First-principles data

Crystal & Space group & System & Functional & Remark & Result \\
\hline
zinc-blende GaAs & - & Zn–vacancy complex (Zn_Ga–Vac_As), net magnetization 0 μB (q = +2), 1 μB (q = +1) & HSE06 & one charge is never the lowest (negative U); such barriers missed their lab check, and real ones can be far lower & classical capture barrier from the configuration-coordinate curves (hole capture at charge +1) 0.00 eV; Marcus capture barrier (hole capture at charge +1) 0.00 eV \\
wurtzite AlN & - & Ga–vacancy complex (Ga_Al–Vac_N), net magnetization 0 μB (q = +1), 1 μB (q = 0) & r²SCAN & from an extrapolated curve; such barriers missed their lab check, and real ones can be far lower & classical capture barrier from the configuration-coordinate curves (electron capture at charge +1) 0.14 eV \\
diamond cubic Si & Fd-3m & B on Si's site next to Se on Si's site, net spin 0 μB at charge +1 and 1 μB at charge 0 & DD-r2SCAN & from an extrapolated curve; such barriers missed their lab check, and real ones can be far lower & classical capture barrier from the configuration-coordinate curves (electron capture at charge +1) 1.33 eV \\
sinoite (Si2N2O) & - & C incorporated on the N sublattice (C_N), net magnetization 0 μB (q = +1), 1 μB (q = 0) & HISS & such barriers missed their lab check, and real ones can be far lower & classical capture barrier from the configuration-coordinate curves (hole capture at charge 0) 0.06 eV; Marcus capture barrier (hole capture at charge 0) 0.07 eV \\
monoclinic HfO2 & P2_1/c & Ti–H complex (Ti_Hf–H_i), net spin moment: 0 μB for charge +1, 1 μB for charge 0, metastable defect configuration for charge +1 & HISS & such barriers missed their lab check, and real ones can be far lower & classical capture barrier from the configuration-coordinate curves (electron capture at charge +1) 0.83 eV; Marcus capture barrier (electron capture at charge +1) 0.87 eV \\
InGaZnO4 & P2/m & Hf–vacancy complex (Hf_In–Vac_Ga), cations ordered, In site, first shell of 6 O with mean distance 2.19 Å, m_tot = 1 μB at q = -1 and 0 μB at q = -2 & r²SCAN & from an extrapolated curve; such barriers missed their lab check, and real ones can be far lower & classical capture barrier from the configuration-coordinate curves (hole capture at charge -2) 0.05 eV \\
monoclinic ZrO2 & P2_1/c & C in an interstitial position (C_i), net magnetization 1 μB (q = +1), 0 μB (q = 0) & DD-r2SCAN & one charge is never the lowest (negative U); the host also self-traps holes; from an extrapolated curve; such barriers missed their lab check, and real ones can be far lower & classical capture barrier from the configuration-coordinate curves (hole capture at charge 0) 1.99 eV \\
β-Ga2O3 & C2/m & K incorporated on the Ga sublattice (K_Ga), Ga site surrounded by 6 O atoms averaging 2.00 Å away, m_tot(q = +1) = 1 μB, m_tot(q = 0) = 0 μB & HSE06 & the same atoms are lower as another defect; the carrier changes its orbital on the way; the host also self-traps holes; from an extrapolated curve; such barriers missed their lab check, and real ones can be far lower & classical capture barrier from the configuration-coordinate curves (hole capture at charge 0) 0.00 eV \\